Computed values

Compound  Case  Functional  Remark  Standard Gibbs energy change at 25 °C [kJ/mol]
aqueous conversion of [Al(C2H5O7P2)(H2O)4] (octahedral, singlet, ligand bound by 2 phosphoryl O, protonated at alcohol O and phosphoryl O) to [Al(C2H6O7P2)(OH)(H2O)3] (octahedral, singlet, ligand bound by 2 phosphoryl O, protonated at alcohol O and phosphoryl O ×2)  balanced by liquid water; ligand, in any protonation state: 1-hydroxyethane-1,1-diphosphonate  r2SCAN-D4/SMD//B3LYP-D4 with no outer waters  not checked against measurements  5.6
aqueous conversion of [AsCl2(OH)2]⁻ (seesaw, singlet) to [AsOCl2]⁻ (trigonal pyramidal, singlet)  balanced with H2O(l)  LC-ωPBE-D3(BJ)/SMD//B3LYP-D4 with no outer waters  not checked against measurements  16.8
the aqueous conversion of [Ba(HO2)(H2O)8]⁺ (capped square antiprismatic, singlet, ligand bound by 1 O, protonated at O) to [Ba(HO2)(H2O)6]⁺ (square antiprismatic, singlet, ligand bound by 1 O and 1 OH, protonated at coordinated O)  balanced by liquid water; ligand, in any protonation state: peroxide  PBE0-D3(BJ)/SMD//B3LYP-D4 with no outer waters  not checked against measurements  -18.5
the aqueous conversion of [Cu(C2H3N3)(H2O)2]⁺ (distorted T-shaped, singlet, ligand bound by 1 ring N, protonated at ring N) to [Cu(C2H3N3)(H2O)2]⁺ (T-shaped, singlet, ligand bound by 1 ring N, protonated at ring N)  ligand, in any protonation state: 1,2,4-triazole  PBE0-D3(BJ)/SMD//B3LYP-D4 with no outer waters  not checked against measurements  4.5
aqueous conversion of [Ga(C2H2O2S)(H2O)4]⁺ (octahedral, singlet, ligand bound by 1 carboxyl O and 1 thiol S) to [Ga(C2H3O2S)(OH)(H2O)2]⁺ (trigonal bipyramidal, singlet, ligand bound by 1 carboxyl O and 1 thiol S, protonated at carboxyl O)  balanced by liquid water; ligand, in any protonation state: thioglycolate  PBE0-D3(BJ)/SMD//B3LYP-D4 with no outer waters  not checked against measurements  5.7
the aqueous conversion of [Ta(C2H4NO2)(OH)4] (distorted octahedral, singlet, ligand bound by 1 O on N and 1 carbonyl O, protonated at amide N) to [TaO(C2H4NO2)(OH)2(H2O)] (octahedral, singlet, ligand bound by 1 O on N and 1 carbonyl O, protonated at amide N)  balanced by liquid water; ligand, in any protonation state: acetohydroxamate  PBE0-D3(BJ)/SMD//B3LYP-D4 with no outer waters  not checked against measurements  4.1
the aqueous conversion of [SbCl4(H2O)]⁻ (distorted square pyramidal, singlet) to [SbCl4]⁻ (seesaw, singlet)  balanced by liquid water  ωB97M-V/SMD//B3LYP-D4 with no outer waters  not checked against measurements  -10.6
the aqueous conversion of [Cu(C6H4NO2)(H2O)] (distorted T-shaped, singlet, ligand bound by 1 carboxyl O and 1 ring N) to [Cu(C6H4NO2)(H2O)3] (tetrahedral, singlet, ligand bound by 1 ring N)  balanced by liquid water; ligand, in any protonation state: picolinate  PBE0-D3(BJ)/SMD//B3LYP-D4 with no outer waters  not checked against measurements; a structure keeps a stray imaginary mode  33.0